Simulation summary

AM05 predicts that hexagonal HfZr(112̄0) (P6̄m2) (6.3 Å slab) has a WF of 2.51 eV.
r²SCAN gives a neutral Ge-on-C antisite (site 2 of 2) in Si4C3Ge (Amm2) (32-atom cell) an avg. 1NN radial relaxation around the defect (+ outward, − inward) of 0.289 Å and a maximum host-atom displacement Δr_max of 0.295 Å.
LDA predicts that LiGeSiN3 (Cm) has an enthalpy of formation of -1.20 eV/atom.
PBEsol predicts that a (101̄0)-cut slab of MgO (thickness of about 14 Å, with substitution of the outermost Mg by Cd) has an IP of 5.50 eV.